According to r2SCAN meta-GGA, Ca3Au7Ga4 intermetallic (C2/m, No. 12) has an imaginary dielectric function ε2 (interband only) at 3 eV of 8.4 and an imaginary dielectric function ε2 (interband only) at 5 eV of 5.3.
At the r2SCAN meta-GGA level, La3Ru2Ge4 (C2/m) shows a K0 of 90 GPa.
According to r2SCAN shifted to the HSE06 gap, PaGeO4Cl (C2/m, No. 12) has a direct absorption onset at α = 1 μm⁻¹ of 4.27 eV, a theoretical energy difference ΔE (absorption onset minus band gap) of 0.11 eV, a direct absorption onset at α = 10 μm⁻¹ of 4.51 eV, a direct contribution to the absorption coefficient at 589 nm of 0.00 per μm and a theoretical maximum power conversion efficiency of a 0.5 μm thick solar cell from direct absorption of 0.0 %.
According to r2SCAN+rVV10, formic acid (CH2O2) has a C 2p electron count per atom (filled states) of 2.0, a band center ε_2p − E_VBM of occupied C states of -5.47 eV, a H 1s electron count per atom (filled states) of 0.6, a band center ε_1s − E_VBM of occupied H states of -6.17 eV, an O 2p electron count per atom (filled states) of 4.7 and a band center ε_2p − E_VBM of occupied O states of -3.20 eV.
According to r2SCAN+rVV10, Ba2GaAsN (P21/m, No. 11) has a shear modulus G of 23.6 GPa, an elastic modulus (E) of 60.8 GPa, a Poisson's ratio of 0.29, a volumetric mass density of 5.54 g/cm^3, a B of 47.3 GPa and a universal anisotropy factor AU of 0.29.
At the r2SCAN meta-GGA level, LiV2B6 (P6/mmm) shows an E_f of -0.59 eV atom⁻¹.
According to r2SCAN meta-GGA, RuCu2Zn5 intermetallic (I4/mmm, No. 139) has a real part of the dielectric function at 633 nm of -1.2 and an optical dielectric constant (imaginary part, 633 nm) of 19.
According to r2SCAN meta-GGA, Ba3ZnSn3 intermetallic (C2/m, No. 12) has a N(EF) of 0.13 per eV per atom.
At the r2SCAN meta-GGA level, Sr8IrGa2 intermetallic (C2/m, No. 12) shows an imaginary dielectric function ε2 (interband only) at 3 eV of 6.9 and an imaginary dielectric function ε2 (interband only) at 5 eV of 3.1.
At the r2SCAN+rVV10 level, C14H15BrINO2 (P-1) shows an E_f of -0.15 eV atom⁻¹.
At the r2SCAN meta-GGA level, Zr2RhAl3 (R-3m) shows an elastic modulus c11 of 256 GPa, an elastic modulus c12 of 74.7 GPa, an elastic modulus c13 of 89.3 GPa, an elastic modulus c33 of 276 GPa, an elastic modulus c44 of 91.1 GPa and an elastic modulus c14 of 1.5 GPa.
According to r2SCAN+rVV10, C12H11Cl3N3Ru (P-1) has a H 1s electron count per atom (filled states) of 0.6, a band center ε_1s − E_VBM of occupied H states of -6.50 eV, a Cl 3p electron count per atom (filled states) of 5.5 and a band center ε_3p − E_VBM of occupied Cl states of -2.48 eV.
According to r2SCAN+rVV10, (H3O)4(SO4)2·9H2O (Cm) has a m* of holes at 10° from the normal to (001) of 9.7 m_e and a valence-band hole effective mass at an angle of 10° to a of 37 m_e.
According to r2SCAN+U shifted to the HSE06 gap, Mn2Ti3O8 (manganese titanium oxide) (C2/m, No. 12) has a direct absorption onset at α = 1 μm⁻¹ of 3.37 eV, a theoretical energy difference ΔE (absorption onset minus band gap) of 0.42 eV, a direct absorption onset at α = 10 μm⁻¹ of 3.82 eV, a direct contribution to the absorption coefficient at 589 nm of 0.00 per μm and a theoretical maximum power conversion efficiency of a 0.5 μm thick solar cell from direct absorption of 2.5 %.
At the r2SCAN meta-GGA level, Ca2Cu3Zn2 intermetallic (C2/m, No. 12) shows a mean Bader charge on calcium atoms of 1.34 e, a mean Bader charge on copper atoms of -0.61 e and a mean Bader charge on zinc atoms of -0.43 e.
At the r2SCAN meta-GGA level, La3NiC4 (C2/m) shows a V/N of 17.3 Å3/atom.
At the r2SCAN meta-GGA level, NaY(NH2)4 (Cc, No. 9) shows a principal EFG component Vzz at the Na site of -1.18 ×10²¹ V/m², an EFG asymmetry parameter η at the Na site of 0.52, a Na NQCC (absolute value) of 2.96 MHz, a max. NQR freq. (Na) of 1.55 MHz, a principal EFG component Vzz at the Y site of 2.86 ×10²¹ V/m² and an EFG asymmetry parameter η at the Y site of 0.96.
At the r2SCAN meta-GGA level, Li3AuGa2 intermetallic (I41/amd, No. 141) shows a volume-normalised absorption cross-section of a small spherical particle in water over 400–700 nm of 36 μm²/μm³ and a volume-normalised absorption cross-section of a small spherical particle in water over 700–1350 nm of 2.9 μm²/μm³.
According to r2SCAN meta-GGA, Pt3Ge (platinum germanide) (C2/m, No. 12) has a reflectivity (450 nm) of 57 %, a reflectivity (550 nm) of 57 %, a reflectivity (633 nm) of 58 % and a reflectivity (650 nm) of 58 %.
At the r2SCAN+rVV10 level, IrTe2 (P-3m1) shows a mean Bader charge on iridium atoms of -0.42 e and a mean Bader charge on tellurium atoms of 0.21 e.
According to r2SCAN+rVV10, C13H15FO2 (P-1, No. 2) has a V/N of 8.4 Å3/atom.
At the r2SCAN meta-GGA level, InGaRhS4 (indium gallium rhodium sulfide) (Imma, No. 74) shows a N(EF) of 0.27 per eV per atom.
At the r2SCAN+rVV10 level, Fr4Ca3Cl10 (francium calcium chloride) (I4/mmm, No. 139) shows a Cl 3p electron count per atom (filled states) of 5.8 and a band center ε_3p − E_VBM of occupied Cl states of -0.85 eV.
According to r2SCAN meta-GGA, MgTa4Se8 (magnesium tantalum selenide) (P63/mmc, No. 194) has a volume-normalised absorption cross-section of a small spherical particle in water over 400–700 nm of 5.5 μm²/μm³ and a volume-normalised absorption cross-section of a small spherical particle in water over 700–1350 nm of 4.3 μm²/μm³.
At the r2SCAN meta-GGA level, Nd2Mn3Sb4S12 (P-1, No. 2) shows a K0 of 42 GPa.
At the r2SCAN meta-GGA level, Ba2Rh5Sn4 intermetallic (Fmmm, No. 69) shows a ρ × λ (worst axis) of 58.6 ×10⁻¹⁶ Ω m².
At the r2SCAN+rVV10 shifted to the HSE06 gap level, C14H14O7Zn (P21, No. 4) shows a direct absorption onset at α = 1 μm⁻¹ of 3.59 eV, a theoretical energy difference ΔE (absorption onset minus band gap) of 0.00 eV, a direct absorption onset at α = 10 μm⁻¹ of 3.98 eV, a direct contribution to the absorption coefficient at 589 nm of 0.00 per μm and a theoretical maximum power conversion efficiency of a 0.5 μm thick solar cell from direct absorption of 0.9 %.
At the r2SCAN meta-GGA level, K3PtIn3O8 (potassium platinum indium oxide) (R-3m, No. 166) shows a distance to the convex hull of 0.0 meV/atom, a cohesive energy of 4.18 eV atom⁻¹, a volumetric mass density of 5.78 g/cm^3 and a ΔEf with SOC of -1.640 eV atom⁻¹.
According to r2SCAN+rVV10, Rb3I2Br (Immm, No. 71) has a V/N of 45.8 Å3/atom.
According to r2SCAN meta-GGA, NaAcP2S6 (P-1, No. 2) has an E_f of -1.15 eV atom⁻¹.
At the r2SCAN meta-GGA level, YCrOTe2 (C2/m, No. 12) shows a theoretical bandgap energy of 0.00 eV.
At the HSE06 hybrid DFT level, MgFe11O18 (magnesium iron oxide) (P1, No. 1) shows a theoretical bandgap energy of 0.94 eV.